{"compound": "4H-Ag", "space_group": "P63/mmc", "system": "started as P63/mmc", "method": "WC", "remark": "doubtful", "mean carrier speed at the Fermi energy [10⁵ m/s]": 13.53}